First-principles data

Calculations on a free-standing (0001) film of 7 cation layers cut from α (corundum, R-3c) Al2O3 (indexed on a 4.8 × 4.8 × 13.0 Å cell, 2×2 cell, bare, doped with 1 Sc for Al per 78 Å² cell, dopants in the second cation layer) with r2SCAN+rVV10 (remark: this method missed its lab check) yield a segregation energy from the film's middle (negative if favorable) of -0.120 eV per Sc.
Calculations on a surface F atom (bonded to Al, and to Ga of the adsorbate; 0.1 Å below the adsorbate-free surface's top heavy atom) beside intact adsorbed GaMe3 on AlN(0001), with three F for every four top Al atoms (coverage 1.00 per nm²) with r2SCAN on r2SCAN+rVV10 geometries (remark: the slab has an unscreened polarization field; at best metastable, as a reacted form is lower; a bond of the surface opens) yield a Bader charge of F (ground state) of -0.83 e and a Bader charge of F (with the core hole, counting its charge) of -0.05 e.
With r²SCAN, we obtain for an O atom (bonded to 3 Ga; 3.27 Å from the defect) at an O vacancy (charge +2; the missing O was bonded to 3 Ga; nearest metals Ga at 1.9 Å, Ga at 2.1 Å, Ga at 2.4 Å, Ga at 3.5 Å and Ga at 3.5 Å) in amorphous Ga2O3 (remark: such values missed their lab check; a learned potential made the glass) a quadrupole coupling C_Q of ¹⁷O of 3.78 MHz and a field-gradient asymmetry η of 0.59.
With optB86b-vdW on r2SCAN geometries, we obtain for antimony at an interstitial site in IrO₂ (iridium dioxide) in P4₂/mnm (remark: not checked against measurements; it pushes an atom of Ir off its site) a solution energy (against bulk Sb) of 5.14 eV.
With PBEsol on HSE06 geometries, we obtain for vanadium (V, which isn't a vacancy) on Si's site next to interstitial H in 4H-SiC in P63mc (4H polytype, charge 0, spin 1, on the quasi-cubic site of Si, about Cs symmetry, nucleus: Si with 4 C at 1.85 to 1.93 Å, 2.76 Å from the atom with the most spin) a net spin on the atom (in its Voronoi cell) of 0.024 electrons.
With PBE0-D3(BJ)/SMD//B3LYP-D4, we obtain for Si–O bond cleavage by H₃PO₄ in the low-k organosilicate cluster model Si(CH₃)(OH)₂-OSiH₃ in aqueous solution (with 2 extra explicit water molecules and 1 M etchant, via an associative route other than the lowest route identified) (remark: this method missed its lab check) a Gibbs energy barrier at 25 °C (largest rise from the reactants or any minimum reached first) of 78.0 kJ/mol.
Calculations on (CH₃)₂NNH₂* → CH₃N(CH₂)NH₂* + H* on EtCp-precovered Mo(110) (2.3 EtCp/nm²) (A = 1.75 nm²) with harmonic transition-state theory on optB88-vdW//rev-vdW-DF2 (remark: the same calculation in rev-vdW-DF2 missed its lab check on clean surfaces' barriers; may be too fast, as any rise to the separated fragments isn't counted) yield a log10 of the forward rate constant in s⁻¹ (200 °C) of 3.3, a log10 of the forward rate constant in s⁻¹ (300 °C) of 4.8 and a log10 of the forward rate constant in s⁻¹ (400 °C) of 5.9.
With HSE06 ΔSCF on r2SCAN geometries, we obtain for an O atom (neighbours Zn at 1.95 Å (which has 4 O), In at 2.08 Å (4 O), In at 2.19 Å (5 O), Zn at 2.29 Å (5 O); 2.65 Å from the defect) at an O vacancy holding one H (charge -1; as H on metal; the missing O was bonded to 3 In and 2 Zn; nearest metals In at 1.8 Å, Zn at 2.1 Å, In at 2.3 Å, In at 2.8 Å and Zn at 2.9 Å) in amorphous indium zinc oxide with an atomic In:Zn ratio of 1:2 (remark: not checked against measurements; a learned potential made the glass; it may ionize in a larger cell; metals trap two of the electrons, and in HSE06 such forms are almost never as stable as charge +1; without the cell's charged background, about 0.2 eV higher per unit of positive charge) a core-level O 1s binding-energy shift (relative to its element's mean in the defect-free film) of 0.49 eV.
Calculations on an O atom (bonded to 4 Zn; 2.93 Å from the defect) at an O vacancy holding one H (charge +1; as H on metal; the missing O was bonded to 2 In and 2 Zn; nearest metals Zn at 1.9 Å, In at 2.2 Å, In at 2.4 Å, Zn at 2.7 Å and Zn at 3.6 Å) in amorphous indium zinc oxide with an atomic In:Zn ratio of 1:5 with r²SCAN (remark: such values missed their lab check; a learned potential made the glass) yield a quadrupole coupling C_Q of ¹⁷O of 1.71 MHz and a field-gradient asymmetry η of 0.37.
Calculations on HCOOH(ads) → CHOH(ads) + O(ads) on Me-amd-precovered (2.4 nm⁻²) Ru(101̄5) (1.69 nm² cell, Me-amd: N,N'-dimethylacetamidinate) with optB88-vdW//rev-vdW-DF2 (remark: the same calculation in rev-vdW-DF2 missed its lab check on clean surfaces' barriers; the clean surface was searched harder than the layer; the clean surface's cell may differ in width) yield an energy of the transition state less that on the clean surface, both relative to the gas of 0.38 eV.
With r²SCAN, we obtain for an O atom (bonded to 3 In and 1 Ga at 1.88 to 2.32 Å) in amorphous In-Ga-Zn oxide (In:Ga:Zn = 4:1:1) (defect-free, quenched sample 7) (remark: such values missed their lab check; a learned potential made the glass) a quadrupole coupling C_Q of ¹⁷O of -3.22 MHz and a field-gradient asymmetry η of 0.42.
Calculations on Sn on Si's site next to interstitial H in α-quartz SiO2 in P3221 (net spin 0 μB at charge +1 and 1 μB at charge 0) with HISS yield a mass-weighted displacement ΔQ between the charge states (+1/0) of 8.44 amu^½ Å and a largest displacement of an atom between the charge states (+1/0) of 0.62 Å.
Calculations on a tungsten-for-hafnium substitution adjacent to a hafnium monovacancy in baddeleyite-type hafnia (M_tot = 1 μ_B at q = +1, M_tot = 0 μ_B at q = 0, metastable state at q = 0) with r²SCAN (remark: one charge is never the lowest (negative U); such energies were too low in their lab check) yield a vertical emission energy if radiative (electron capture at charge +1) of 2.12 eV.
Calculations on a Ge atom (bonded to 1 H at 1.66 Å and 4 Ge at 2.43 to 2.78 Å; bonded to the added H; 6.8 Å into the Ge from the interface) at interstitial H (charge -1; 7.8 Å into the Ge from the interface) in a stack of GeO₂/Ge(001) with HSE06 ΔSCF (remark: atoms' shifts narrowly missed their lab check; one small model of the interface) yield a core-level Ge 2p binding-energy shift (relative to the same atom without the defect) of -0.50 eV.
Calculations on ZrN (zirconium mononitride) in Fm3̄m (strained along the (111) plane normal, no lateral cell relaxation) with PBEsol yield a true tensile stress (at 1.2% tensile strain) of 5.10 GPa, a true tensile stress (at 3% tensile strain) of 12.3 GPa, a true tensile stress (at 6% tensile strain) of 23.2 GPa, a true tensile stress (at 9% tensile strain) of 33.0 GPa, a true tensile stress (at 12% tensile strain) of 41.6 GPa and a true tensile stress (at 15% tensile strain) of 49.2 GPa.
Calculations on an O atom (bonded to 3 Zn; 3.89 Å from the defect) at interstitial H (charge -1; as H on metal; nearest metals Zn at 1.6 Å, Zn at 1.7 Å, Zn at 2.0 Å, Zn at 2.7 Å and Zn at 3.4 Å) in amorphous gallium zinc oxide with an atomic Ga:Zn ratio of 1:2 with LAK on r2SCAN geometries (remark: such values missed their lab check; a learned potential made the glass; usually not the lowest form at this charge; the sign means little, as η is near 1) yield a quadrupole coupling C_Q of ¹⁷O of 3.69 MHz.
With RPBE on r2SCAN geometries, we obtain for vacancy-assisted sodium migration in MoP (molybdenum phosphide) in P6̄m2 (substituting for Mo, as a complex with a vacant Mo site) (remark: not checked against measurements; a structure wasn't relaxed in its final electronic state; activation energies built on it missed their lab check) a migration barrier (within the (001) plane) of 3.73 eV, a upper bound on the migration barrier (in all three dimensions) of 5.08 eV and a top of the highest hop in which the guest moves (above the lowest guest-vacancy pair) of 0.78 eV.
Calculations on an ordered monolayer of the carboxylic acid C7H6O2 (R-COOH → RCOO* + H*, R = phenyl, H* on a surface anion) on pristine (110) face of RuO₂ with r2SCAN+rVV10 on rev-vdW-DF2 geometries (remark: not checked against measurements; r2SCAN+rVV10's magnetism here may be an artefact; a small difference, which magnifies errors; at one density or more, without spin, though the layer may be magnetic) yield a reaction energy per added molecule (on going from 2.55 to 3.40 per nm², negative if favourable) of -1.7 eV.
Calculations on rutile GeO₂ (P42/mnm) doped with Sb on 6.25% of the Ge sites (2.2×10²¹ cm⁻³) (neutral dopants in a periodic supercell, undoped r2SCAN lattice parameters, without SOC) with TASK on r2SCAN geometries (remark: the same calculation in HSE06 missed its lab check) yield a Fermi level above the valence band edge of 4.641 eV, a rise of the absorption edge of 1.573 eV, an optical effective mass of the electrons of 0.570 m_e and a unscreened plasma energy of 2.33 eV.
Calculations on the gas-phase ligand-exchange reaction SnCl₂ + Ga(CH₃)₃ → Sn(CH₃)Cl + Ga(CH₃)₂Cl with ωB97X-D3(BJ) yield a reaction entropy at 298 K and 1 bar of 7.6 J/(mol K) and a zero-point contribution to the reaction enthalpy of 1.1 kJ/mol.
With DD-r2SCAN, we obtain for a tungsten-for-titanium substitution in rutile titania in P4₂/mnm (net magnetization 1 μB (q = +1), 2 μB (q = 0)) (remark: depends on the cell's size; the host also self-traps holes; such values missed their lab check) an emission width at 0 K (hole capture at charge 0) of 0.54 eV.
Calculations on a Si atom (in Cl3Si; bonded to 3 Cl, and to Pt of the surface) of the adsorbed product of the step SiCl4 → SiCl3* + Cl* on clean Pt(111) (adsorption density 0.94 nm⁻²) with r2SCAN+rVV10 (remark: the program warned about the relaxation's electronic state; the product may have lower forms) yield a shortest bond length Si-Cl of 2.06 Å, a longest bond length Si-Cl of 2.07 Å, a bond length Si-Pt (to the surface) of 2.25 Å and a height above the adsorbate-free surface's top heavy atom of 2.4 Å.
With HSE06, we obtain for an arsenic-on-gallium antisite adjacent to a carbon-for-arsenic substitution in zinc blende gallium(III) arsenide in F4̄3m (global-minimum configuration found for each charge state) a transition level above the valence band top at a hydrostatic volume change of -1.5% (+1/0) of 0.737 eV, a transition level above the valence band top at a hydrostatic volume change of +1.5% (+1/0) of 0.688 eV, a transition level above the valence band top at -2% biaxial strain in the (001) plane in the most favourable orientation (+1/0) of 0.659 eV, a transition level above the valence band top at +2% biaxial strain in the (001) plane in the most favourable orientation (+1/0) of 0.527 eV, a transition level above the valence band top at -1% strain under uniaxial stress along [110] in the most favourable orientation (+1/0) of 0.658 eV and a transition level above the valence band top at +1% strain under uniaxial stress along [110] in the most favourable orientation (+1/0) of 0.667 eV.
Calculations on an iodine-for-selenium substitution in 2H-molybdenum diselenide (Δμ_i = 0 for all elements, relative to the elemental phases) with rev-vdW-DF2 with HSE06 band edges (remark: not checked against measurements) yield a formation energy with Fermi level in mid gap of 1.56 eV and a most stable charge with Fermi level in mid gap of 1 e.
With rev-vdW-DF2, we obtain for Si₃H₈* → SiH₃SiH₂* + SiH₃* on Si/Mo₃Si(110) (Si-terminated substrate, 8.9 added Si/nm²) (A = 1.35 nm²) a Si-Si distance in the transition state (breaking bond) of 2.62 Å, a magnitude of the transition state's imaginary frequency (rigid slab) of 254 cm-1, a net Bader charge on the adsorbate in the transition state of 0.03 e and a zero-point correction to the forward barrier of -0.04 eV.
Calculations on vacancy-assisted yttrium migration in TiAl₃ (titanium trialuminide) in I4/mmm (substituting for Al, as a complex with a vacant Al site) with r²SCAN yield a Bader charge of Y (in the lowest state) of 1.14 e, a magnetic moment of Y (in the lowest state) of 0.19 μB, a relaxation volume (in the lowest state) of 8.0 Å³, a shortest Y-Ti distance (in the lowest state) of 2.70 Å and a shortest Y-Al distance (in the lowest state) of 2.86 Å.
Calculations on Cl transfer to the surface (SiH₃Cl* → SiH₃* + Cl*) on the Si-terminated NbSi₂(101̄2) slab with a preadsorbed I layer of 5.2 atoms nm⁻² (A = 1.53 nm²) with RPBE//rev-vdW-DF2 (remark: the saddle has no imaginary mode on a rigid slab; the surface itself rearranges; the layer rearranges into a higher form than its reference, and a lower one may exist; the reactant is unbound in this method, so this means little) yield an activation barrier from the adsorbed reactant of 0.61 eV.
With PBEsol on r2SCAN geometries, we obtain for dissolved Sb in IrSi in Pnma (rich limits set by the pure elements or spontaneous vacancies, ignoring other compounds) (remark: not checked against measurements) an equilibrium activation energy of diffusion as an interstitial, from its most stable site (Ir-rich) of 5.74 eV and an equilibrium activation energy of diffusion as an interstitial, from its most stable site (Si-rich) of 4.28 eV.
With ωB97M-V/SMD//B3LYP-D4, we obtain for the transition state of the first step in aqueous-phase Al-N cleavage of the AlN model compound AlCl₂(H₂O)-NHAl(OH)₂(H₂O) by F⁻ (3 further explicit waters, etchant at 1 mol/L, a path on which the metal first binds the new group; at this point: Al-F forms and 2 H transfers) a Al-N Wiberg bond order (bond to the leaving group) of 0.47, an intrinsic atomic orbital charge on the central Al of 1.21 e, an intrinsic atomic orbital charge on the leaving N of -1.06 e and a Al-F Wiberg bond order (forming bond) of 0.14.
Calculations on the ligand transfer F* + BCl3 → Cl* + BFCl2, which hands Cl to a top Al atom (originally bonded to 6 F) on α-AlF3(01-12) at its sixfold site (1.92 nm² cell) with ωB97M-V//r2SCAN+rVV10 (remark: r2SCAN+rVV10 missed its lab check on barriers; a lower path may exist) yield an activation barrier (from the adsorbed state) of 0.82 eV, a transition-state energy (relative to the separated reactants) of -0.25 eV and a reverse barrier (from an intermediate) of 0.61 eV.
Calculations on a C atom (bonded to 2 C and Co, and to Cu of the surface) of intact adsorbed dicobalt hexacarbonyl tert-butylacetylene on clean Cu(111) (adsorption density 0.67 nm⁻²) with r2SCAN ΔSCF on r2SCAN+rVV10 geometries (remark: not checked against measurements; partly dissociated, with a bond stretched by over 18%) yield a core-level C 1s binding-energy shift (relative to C bonded to 2 C and 2 Co in gaseous CCTBA, after adding the adsorbate-free surface's work function) of -2.21 eV, an initial-state part of the C 1s shift (relative to C bonded to 2 C and 2 Co in gaseous CCTBA, after adding the adsorbate-free surface's work function) of 0.35 eV and a final-state (screening) part of the C 1s shift (relative to C bonded to 2 C and 2 Co in gaseous CCTBA, after adding the adsorbate-free surface's work function) of -2.56 eV.
With r²SCAN, we obtain for an In atom (bonded to 5 O; to 6 O without the defect; 2.60 Å from the defect) at an O vacancy with one H 3.4 Å away (charge -1; as H on metal; the missing O was bonded to 2 In, 1 Ga and 1 Zn; the metals nearest to the vacant site are In at 1.5 Å, In at 1.8 Å, In at 2.6 Å, In at 2.8 Å and Ga at 3.4 Å) in amorphous mixed oxide of indium, gallium and zinc in the atomic proportions 2:3:1 (remark: such values missed their lab check, which had only other elements; a learned potential made the glass; metals trap two of the electrons, and in HSE06 such forms are almost never as stable as charge +1) a quadrupole coupling C_Q of ¹¹⁵In of 170 MHz and a field-gradient asymmetry η of 0.85.